Computed values

Calculations on the (110) surface of LaNiGe2 (space group Pnma) (9.0 Å film) with PBEsol yield a D(E) averaged from about 0.2 eV below to about 0.2 eV above EF of 0.555 states/eV per atom.
With r2SCAN, we obtain for Co substituting for Ir in A15 V3Ir (space group Pm-3n) (1 in 8) a unit-cell edge length a of 4.741 angstrom, a mean dopant-site bond length (CN = 12) of 2.619 angstrom and a relative variation of the volume per atom of -0.965 %.